tetragonal SrMg4Y3 (P4/mmm, No. 123), Cd-on-Mg substitution, 1 in 16 by PET-OMat-S (machine-learned potential) → energy of substitution -0.6 eV
rhombohedral KErS2 (R-3m, No. 166), Pb-on-Er substitution, 1 in 7 by TASK → total spin moment ms of the cell 19 μ_B, highest spin magnetic moment among all atomic sites 2.867 μ_B
trigonal AgAuPdSn(11-20) surface (P3m1, No. 156), 9.2 Å film by HSE03 → calculated electronic band gap 0.0 eV
tetragonal ordered GaP0.25As0.5Sb0.25 (P-42m, No. 111) by DD-r2SCANH → calculated widest DOS gap near the Fermi level EF 0.882 eV, calculated gap between the highest occupied and lowest unoccupied levels 0.882 eV
TaRh2 (Pnma) by HSE → density of states within about 0.4 eV of the Fermi energy 0.409 states/eV per atom
monoclinic InBiS (C2/m, No. 12), 2D sheet, 3 layers by HSE06+D3 → energy of cleavage 0.3 J m-2
rhombohedral ordered InTe0.4Se0.2S0.4(11-20) surface (R-3m, No. 166), 4.1 Å film by r2SCAN+SOC → work function φ 4.9 eV
cubic Ba2Au(0 0 1) surface (Fd-3m, No. 227), 9.9 Å film by r²SCAN → density of states within about 0.2 eV of the Fermi energy 0.916 states/eV per atom
Ga3Al2P3Sb2 (R3m), Ge substituting for Al (next to 4 P), 25% Ge by r²SCAN → density of states within about 0.4 eV of the Fermi energy 0.080 states/eV per atom
trigonal BaInVF6 (P3m1, No. 156), neutral vanadium self-interstitial, 27-atom cell by r²SCAN → largest atomic shift in the host crystal 1.907 Å
orthorhombic ordered SnS0.5Se1.5 (Pmn21, No. 31), 2D sheet, 1 layer by PBEsol+D3 → calculated electronic band gap 0.8 eV
Ta3TiCo12 (Immm) by r²SCAN (remark: doubtful) → average volume per atom 12 Å³/atom
monoclinic Ga6AlP2As5 (Cm, No. 8) by HSE → calculated widest DOS gap near the Fermi level EF 1.883 eV, calculated gap between the highest occupied and lowest unoccupied levels 1.883 eV
tetragonal ordered Rb0.5Na0.5MgBi (P4mm, No. 99) by r²SCAN → unit-cell edge length a 4.813 Å, lattice constant c 8.771 Å, theoretical density 4.699 g cm⁻³, nearest-neighbor distance averaged over all atoms 3.179 Å, average distance from Mg to its 4 nearest neighbors 2.986 Å
hexagonal YRh2Zn3 (P6/mmm, No. 191), Li-on-Zn substitution, 1 in 18 by N12 → density of states within about 0.4 eV of the Fermi energy 0.657 states/eV per atom
orthorhombic Rh4Ni (Immm, No. 71) by LDA → density of states within about 0.2 eV of the Fermi energy 1.505 states/eV per atom